Sr2YAlS5 in Cmc21 was studied in HSE06 hybrid DFT, where its calculated direct band gap equals 3.30 eV and its bandgap calculated with spin–orbit coupling (SOC) equals 3.11 eV. Within HSE06 hybrid DFT, rhombohedral LiBa₃OsO₆ in R-3c, #167 is found to have a calculated direct band gap of 2.76 eV.